First-principles data

near-interface W vacancy in the amorphous Al2O3/monolayer WSe2 stack, 3.2 Å deep in single-layer WSe2 (interface 2), Se-coordinated site, CN = 6; HSE06+D3(BJ) (remark: one site in one model; the carrier is trapped on other atoms nearby; this method missed its lab check); E(0/-1) − Ev, 1L-WSe2: 0.51 eV; (0/-1) transition level below the conduction band minimum of monolayer WSe2: 1.24 eV; trap energy ET − EV for the 0/-1 transition, with respect to the a-Al2O3 valence band: 2.70 eV; trap depth below the conduction band of amorphous Al2O3, 0/-1 transition: 2.74 eV
V_Se+Cl near the a-HfO2/1L-WSe2 interface, 1.6 Å from interface 1 in monolayer WSe2; HSE06+D3(BJ) (remark: one site in one model; a metastable level; its depth differs with its charge; this method missed its lab check); E(0/-1) − Ev, 1L-WSe2: 0.86 eV